Simulation summary

## low-density a-InGaZnO4 model with ρ = 5.24 g·cm⁻³, In atom (bonded to 5 O at 2.06 to 2.25 Å), defect-free, quenched sample 5
LAK on r²SCAN geometries results
remark: such values missed their lab check, which had only other elements; a learned potential made the glass
indium-115 quadrupolar coupling C_Q: -165 MHz